Calculations on an O atom (bonded to 2 Ga and 1 Zn; 3.00 Å from the defect) at interstitial H (charge +1; as a hydroxyl; nearest metals Ga at 2.4 Å, In at 2.6 Å, Zn at 2.8 Å, Ga at 3.2 Å and Zn at 3.3 Å) in amorphous InGaZnO4 with a low mass density of 4.75 g cm⁻³ with DFT-r2SCAN (remark: such values missed their lab check; a learned potential made the glass; the sign means little, as η is near 1) yield a ¹⁷O quadrupolar coupling constant C_Q of 4.99 MHz and an EFG asymmetry parameter η of 0.97.

With DFT-r2SCAN, we obtain for an O atom (bonded to 2 Ga and 1 Zn; 3.34 Å from the defect) at an O vacancy holding one H (charge +1; as H on metal; the missing O was bonded to 1 In, 1 Ga and 2 Zn; nearest metals Zn at 1.9 Å, Zn at 1.9 Å, In at 2.3 Å, Ga at 2.9 Å and Ga at 3.6 Å) in amorphous In-Ga-Zn oxide (In:Ga:Zn = 1:1:2) (remark: such values missed their lab check; a learned potential made the glass) a ¹⁷O quadrupolar coupling constant C_Q of 5.73 MHz and an EFG asymmetry parameter η of 0.51.

With LAK on r2SCAN geometries, we obtain for an O atom (bonded to 2 In and 1 Zn at 1.96 to 2.07 Å) in amorphous In-Ga-Zn-O (In:Ga:Zn = 3:1:2) (defect-free, quenched sample 4) (remark: such values missed their lab check; a learned potential made the glass) a ¹⁷O quadrupolar coupling constant C_Q of -3.92 MHz.

With HSE06 on r2SCAN geometries, we obtain for an O atom (bonded to 1 In, 1 Ga and 2 Zn at 1.94 to 2.18 Å) in amorphous In-Ga-Zn oxide (In:Ga:Zn = 1:3:2) (defect-free, quenched sample 2) (remark: such values missed their lab check; a learned potential made the glass) a ¹⁷O quadrupolar coupling constant C_Q of -1.42 MHz.

With DFT-r2SCAN, we obtain for an O atom (neighbours Ga at 1.90 Å (which has 4 O), Zn at 1.98 Å (4 O), Zn at 2.05 Å (4 O), Zn at 2.10 Å (4 O); 1.75 Å from the defect) at an O vacancy (charge +2; the missing O was bonded to 2 Ga and 2 Zn; nearest metals Ga at 1.8 Å, Zn at 2.3 Å, Zn at 2.6 Å, Ga at 2.6 Å and Zn at 3.0 Å) in gallium zinc oxide (amorphous, 2 Ga per 1 Zn) (remark: such values missed their lab check; a learned potential made the glass; includes a lasting rearrangement of the glass) a ¹⁷O quadrupolar coupling constant C_Q of -5.81 MHz and an EFG asymmetry parameter η of 0.68.

Calculations on an O atom (bonded to 4 In; 2.98 Å from the defect) (the higher in coupling of 2 such) at an O vacancy holding one H (charge +1; as H on metal; the missing O was bonded to 3 In; nearest metals In at 2.3 Å, In at 2.7 Å, In at 2.8 Å, In at 2.8 Å and In at 3.6 Å) in non-crystalline In2O3 with DFT-r2SCAN (remark: such values missed their lab check; a learned potential made the glass) yield a ¹⁷O quadrupolar coupling constant C_Q of 2.79 MHz and an EFG asymmetry parameter η of 0.64.